Calculated properties

Q: What does PET-OMAD-S (machine-learned potential) give for RhLiSe2 (#164) (at 8 GPa)?
A: The cell volume per atom is 15.6 Å^3/atom.

Task: estimate the DFT (PBEsol) result for GaScY6N8 (#10) (+1.5% biaxial strain in the (001) plane).
Answer: cell volume per atom 13.6 Å^3/atom

Q: What does r2SCAN meta-GGA give for CrAgLiO4 (#82) (+1.2% uniaxial strain along [001])?
A: The cell volume per atom is 14.5 Å^3/atom.

Task: estimate the SevenNet-l3i5 (machine-learned potential) result for Sn2Cu2AuNi3 (#38) (+2% uniaxial strain along [001]).
Answer: cell volume per atom 14.6 Å^3/atom

Task: estimate the r²SCAN+rVV10 result for Fe2La3Ge2 (#71).
Answer: cell volume per atom 23.0 Å^3/atom

Task: estimate the PET-MAD-S 1.6 (machine-learned potential) result for Pb4Sb2S (I4/mmm).
Answer: cell volume per atom 33.4 Å^3/atom

Q: What does r2SCAN meta-GGA give for Bi2Zn2Ba (#139) (+0.5% uniaxial strain along [110])?
A: The cell volume per atom is 28.4 Å^3/atom.

Task: estimate the DFT (PBEsol) result for GaB2As2Sb (#44) (+0.5% biaxial strain in the (100) plane).
Answer: cell volume per atom 17.7 Å^3/atom

Task: estimate the PET-OMat-S (machine-learned potential) result for AlCu2Co2Rh (#44).
Answer: cell volume per atom 12.5 Å^3/atom

Task: estimate the r²SCAN+D3(BJ) result for CuGaP2Se6 (P-31c).
Answer: cell volume per atom 22.2 Å^3/atom

Q: What does r²SCAN+D3(BJ)-ATM give for TiNbLaKO6 (#216)?
A: The cell volume per atom is 12.4 Å^3/atom.

Q: What does PET-OMat-S (machine-learned potential) give for BiLuSr2O6 (#12)?
A: The cell volume per atom is 15.0 Å^3/atom.